1. [Sc(C₂H₄NO₂)(OH)(H₂O)₄]⁺(aq), pentagonal bipyramidal, singlet, ligand bound by 1 amine N and 1 carboxyl O; ligand, in any protonation state: glycinate: B3LYP-D4/C-PCM with no outer waters bond distance between the scandium centre and the carboxyl O donor atom 2.132 Å, Sc–N(amine) bond length 2.333 Å, Sc–OOH distance 1.939 Å, min. Sc–water bond length 2.251 Å, maximum Sc–O distance to coordinated water 2.326 Å